crystal  method  separation in the product of the hafnium and fluorine atoms whose bond was cleaved [Å]  MBO of the broken Hf–F bond in the product  length of the new hafnium–silicon bond in the reaction product [Å]  Mayer bond order of the new Hf-Si bond in the product  length of the new silicon–fluorine bond in the reaction product [Å]  Mayer bond order of the new Si-F bond in the product
the gas-phase insertion HfF4 + SiH2 → Hf(SiH2F)F3  ωB97X-D3(BJ)  3.58  0.02  2.73  0.93  1.62  1.04